Compound & Case & Method & Remark & Result \\
\hline
non-crystalline SiC hydrogenated to 42 at.% H (cell formula Si40C44H60) & reaction Si-H + HF → Si-F + H2 of one molecule with one Si-H bond, at one 1.49 Å bond picked for a low transition state, with the attacked Si bonded to H at 1.49, C at 1.86, C at 1.90 and C at 1.92 Å, and the leaving H to 1 Si, at the transition state & r²SCAN+rVV10 & the glass is a bond-switching model & attacked-Si Bader charge 2.80 e; partial charge (Bader) on the leaving H -0.44 e; Bader effective charge of the F atom originating from the molecule -0.79 e; QTAIM charge of the transferred H atom 0.38 e \\
hydrogenated amorphous silicon carbonitride (SiCN:H) with 39% H (modelled as Si36N22C28H54) & reaction Si-CH3 + HCl → Si-Cl + CH4 of one molecule with one Si-CH3 bond, at one 1.87 Å bond picked as typical, with the attacked Si bonded to 1 H and 3 C, and the leaving C to 3 H and 1 Si at angles of 105°, 113° and 114° to the bond, in the product & r²SCAN+rVV10 & the glass is a bond-switching model & attacked-Si Bader charge 2.76 e; Bader effective charge of the Cl atom originating from the molecule -0.78 e \\
densified vitreous SiO2 & reaction Si-O + H2O → Si-OH + H-O of one molecule with one Si-O bond, initial state with the molecule next to one 1.62 Å bond chosen for a low-lying TS, where the attacked Si has 4 O neighbors and the leaving O has 2 Si, at 138° to that bond & r²SCAN+rVV10 & the glass is a bond-switching model & attacked-Si Bader charge 3.28 e; partial charge (Bader) on the leaving O -1.61 e; Bader effective charge of the O atom originating from the molecule -1.40 e; QTAIM charge of the transferred H atom 0.68 e \\
methylated silica glass (SiCOH) with three Si atoms per methyl group (simulation cell Si30C10O55H30) & reaction Si-CH3 + HF → Si-F + CH4 of one molecule with one Si-CH3 bond, pre-reaction complex at one 1.83 Å Si–C bond chosen for a low-energy transition state, attacked Si bonded to 3 O and 1 C, leaving C bonded to 3 H and 1 Si at 109°, 111° and 113° to that bond & r²SCAN+rVV10 & the glass is a bond-switching model & attacked-Si Bader charge 3.15 e; partial charge (Bader) on the leaving C -0.81 e; Bader effective charge of the F atom originating from the molecule -0.80 e; QTAIM charge of the transferred H atom 0.75 e \\
amorphous SiOCN with 11% H (modelled as Si40O40N18C10H14) & reaction Si-O + H2O → Si-OH + H-O of one molecule with one Si-O bond, at one 1.65 Å bond picked for a low transition state, with the attacked Si bonded to 2 O and 2 N, and the leaving O to 2 Si at an angle of 134° to the bond, in the product & r²SCAN+rVV10 & the glass is a bond-switching model & attacked-Si Bader charge 3.19 e; partial charge (Bader) on the leaving O -1.49 e; Bader effective charge of the O atom originating from the molecule -1.48 e; QTAIM charge of the transferred H atom 0.68 e \\
hydrogenated silicon nitride glass (SiN:H, H atomic fraction 20%) represented by Si44N62H26 & reaction Si-N + HF → Si-F + H-N of one molecule with one Si-N bond, at one 1.86 Å bond picked for a low product, with the attacked Si bonded to 4 N, and the leaving N to 3 Si at angles of 120° and 128° to the bond, before the molecule comes & r²SCAN+rVV10 & the glass is a bond-switching model & attacked-Si Bader charge 3.07 e; partial charge (Bader) on the leaving N -2.30 e \\
porous OSG low-k dielectric (SiCOH) with Si:CH3 = 3:2 (represented by Si27C18O45H54) & reaction Si-O + HF → Si-F + H-O of one molecule with one Si-O bond, at one 1.62 Å bond picked for a low transition state, with the attacked Si bonded to 3 O and 1 C, and the leaving O to 2 Si at an angle of 136° to the bond, before the molecule comes & r²SCAN+rVV10 & the glass is a bond-switching model & attacked-Si Bader charge 3.15 e; partial charge (Bader) on the leaving O -1.64 e \\
a-Si:H supercell of composition H12Si108 (hydrogen atomic fraction 10%) & reaction Si-Si + H2 → Si-H + H-Si of one molecule with one Si-Si bond, at one 2.36 Å bond picked as typical, with the attacked Si bonded to 4 Si, and the leaving Si to 4 Si at angles of 88°, 102° and 111° to the bond, before the molecule comes & r²SCAN+rVV10 & a learned potential made the glass & attacked-Si Bader charge 0.00 e; partial charge (Bader) on the leaving Si 0.04 e \\
amorphous SiO2 containing one OH for every six silicon atoms (simulated as Si36O75H6) & reaction Si-OH + NH3 → Si-NH2 + H2O of one molecule with one Si-OH bond, at one 1.61 Å bond picked as typical, with the attacked Si bonded to 4 O, and the leaving O to 1 H and 1 Si at an angle of 125° to the bond, in the product & r²SCAN+rVV10 & the glass is a bond-switching model & attacked-Si Bader charge 3.24 e; Bader effective charge of the N atom originating from the molecule -1.65 e \\
Si22C22O33H66 model of organosilicate glass (SiCOH) with a methyl-to-silicon ratio of 1 & reaction Si-O + HBr → Si-Br + H-O of one molecule with one Si-O bond, at one 1.64 Å bond picked for a low transition state, with the attacked Si bonded to O at 1.62, O at 1.64, O at 1.65 and C at 1.84 Å, and the leaving O to 2 Si at an angle of 127° to the bond, at the transition state & r²SCAN+rVV10 & the glass is a bond-switching model & attacked-Si Bader charge 2.98 e; partial charge (Bader) on the leaving O -1.50 e; Bader effective charge of the Br atom originating from the molecule -0.67 e; QTAIM charge of the transferred H atom 0.64 e \\
Si4O5N2 in non-crystalline form & reaction Si-O + H2O → Si-OH + H-O of one molecule with one Si-O bond, in the reaction product, for a 1.62 Å bond chosen as representative, where the Si under attack was bound to 3 O and 1 N and the departing O to 2 Si at 124° to the bond & r²SCAN+rVV10 & a learned potential made the glass; the attacked bond doesn't fully break & attacked-Si Bader charge 3.23 e; partial charge (Bader) on the leaving O -1.49 e; Bader effective charge of the O atom originating from the molecule -1.42 e; QTAIM charge of the transferred H atom 0.66 e \\
CaMgSi2O6 in non-crystalline form & reaction Si-O + H2O → Si-OH + H-O of one molecule with one Si-O bond, at one 1.91 Å bond picked for a low product, with the attacked Si bonded to 5 O, and the leaving O to 2 Si and 1 Mg at angles of 93° and 138° to the bond, before the molecule comes & r²SCAN+rVV10 & a learned potential made the glass & attacked-Si Bader charge 3.25 e; partial charge (Bader) on the leaving O -1.64 e \\
borophosphosilicate glass (BPSG) with 3 B and 2 P atoms per 14 Si atoms (Si28B6P4O75 cell) & reaction Si-O + NH3 → Si-NH2 + H-O of one molecule with one Si-O bond, pre-reaction complex at a representative 1.61 Å Si–O bond, attacked Si coordinated by 4 O, leaving O by 2 Si at 139° to that bond & r²SCAN+rVV10 & the glass is a bond-switching model & attacked-Si Bader charge 3.27 e; partial charge (Bader) on the leaving O -1.63 e; Bader effective charge of the N atom originating from the molecule -1.21 e; QTAIM charge of the transferred H atom 0.40 e \\
Si2N2O in non-crystalline form & reaction Si-O + NH3 → Si-NH2 + H-O of one molecule with one Si-O bond, saddle-point configuration for one bond chosen for a low-lying TS, originally 1.63 Å long, with target Si attached to 3 O and 1 N and departing O to 2 Si at 120° relative to the bond & r²SCAN+rVV10 & a learned potential made the glass; the attacked bond doesn't fully break & attacked-Si Bader charge 3.18 e; partial charge (Bader) on the leaving O -1.55 e; Bader effective charge of the N atom originating from the molecule -1.55 e; QTAIM charge of the transferred H atom 0.61 e \\
fluorosilicate glass (SiOF) with 7% F (modelled as Si36F8O68) & reaction Si-F + HBr → Si-Br + HF of one molecule with one Si-F bond, at one 1.58 Å bond picked as typical, with the attacked Si bonded to F at 1.58, O at 1.60, O at 1.60 and O at 1.63 Å, and the leaving F to 1 Si, in the product & r²SCAN+rVV10 & the glass is a bond-switching model & attacked-Si Bader charge 3.15 e; Bader effective charge of the Br atom originating from the molecule -0.68 e \\
hydrogen-free silicon oxycarbide glass with 9 atomic percent carbon (simulated as Si42C10O64) & reaction Si-C + H2O → Si-OH + H-C of one molecule with one Si-C bond, at one 1.89 Å bond picked as typical, with the attacked Si bonded to 3 O and 1 C, and the leaving C to 4 Si at angles of 107°, 114° and 117° to the bond, at the transition state & r²SCAN+rVV10 & the glass is a bond-switching model & attacked-Si Bader charge 3.17 e; partial charge (Bader) on the leaving C -2.47 e; Bader effective charge of the O atom originating from the molecule -1.35 e; QTAIM charge of the transferred H atom 0.36 e \\
organosilicate glass (SiCOH) with CH2 as a quarter of its bridges (modelled as Si32C16O48H32) & reaction Si-O + HF → Si-F + H-O of one molecule with one Si-O bond, at one 1.62 Å bond picked for a low product, with the attacked Si bonded to 4 O, and the leaving O to 2 Si at an angle of 162° to the bond, at the transition state & r²SCAN+rVV10 & the glass is a bond-switching model & attacked-Si Bader charge 3.27 e; partial charge (Bader) on the leaving O -1.56 e; Bader effective charge of the F atom originating from the molecule -0.81 e; QTAIM charge of the transferred H atom 0.69 e \\